Simulation summary

Q: What does HISS give for NbGa (Pnma)?
A: The elastic Debye temperature is 464.6 K.

Task: estimate the HSEsol result for Hg1 Mg1 Se2 (Cm).
Answer: calculated band gap 1.01 eV

Q: What does r2SCAN+D4 give for C3 Te2 (Cmce) (external pressure of 8 GPa)?
A: The density of states within about 0.4 eV of the Fermi level is 0.378 states/eV per atom.

Q: What does HLE17 give for LaRu2GeSi (I4mm) (+0.75% biaxial strain in the (001) plane)?
A: The calculated band gap is 0.00 eV.

Q: What does r2SCAN+D4 give for B6NP5 (Pmm2) (+3% biaxial strain in the (001) plane)?
A: The hole mass (harmonic mean over directions) is 0.294 m_e and the median energy of the optical transitions is 6.495 eV.

Q: What does PET-OMat-S (machine-learned potential) give for PtPd6Ag (P4/mmm)?
A: The bulk modulus is 164 GPa.

Task: estimate the optB88-vdW result for Al1 Au5 Zn4 (P4/mmm).
Answer: density of states within about 0.2 eV of the Fermi level 0.236 states/eV per atom

Task: estimate the optB88-vdW result for Cd1 O4 Sc2 (P-42m).
Answer: hole mass (harmonic mean over directions) 1.971 m_e

Q: What does r2SCAN+D3(BJ) give for Cs1 P1 Zn1 (P-6m2) (uniaxial [1-100] strain of -2.4%)?
A: The calculated band gap is 0.90 eV.

Task: estimate the SevenNet-l3i5+D3(BJ) (machine-learned potential) result for Mg4 O8 Si1 Sn1 (P3m1).
Answer: elastic constant C44 42.09 GPa, Poisson's ratio (Hill average) 0.316, longitudinal speed of sound in a polycrystal 6.607 km/s, transverse speed of sound in a polycrystal 3.424 km/s and elastic Debye temperature 508.2 K

Q: What does DFT (r2SCAN) give for Zn2GeO4 (R-3)?
A: The calculated band gap is 2.73 eV.
Experimentally, Zn2GeO4 (R-3) has a band gap of 4.68 eV.

Q: What does HSE06+D3(BJ) give for C6H22N2O6P2 (P21/c) (remark: doubtful)?
A: The hole mass (harmonic mean over directions) is 5.084 m_e.